{"formula": "Ba2PbTiO6", "sg": "Pmm2, #25", "case": "-2.4% uniaxial strain along [100]", "xc": "revTPSS", "remark": "doubtful", "hole mass (harmonic mean over directions) [m_e]": 2.086}
{"formula": "Mg5S3SeTe", "sg": "Imm2", "xc": "PBE", "remark": "doubtful", "hole mass (harmonic mean over directions) [m_e]": 0.658}
{"formula": "ordered AlSe0.625S0.375", "sg": "Pm, #6", "case": "+2.4% biaxial strain in the (001) plane, other dimensions held", "xc": "PBE+D3", "hole mass (harmonic mean over directions) [m_e]": 0.477}
{"formula": "Sn2GeSiO8", "sg": "Cmmm, #65", "xc": "PBEsol", "hole mass (harmonic mean over directions) [m_e]": 1.411}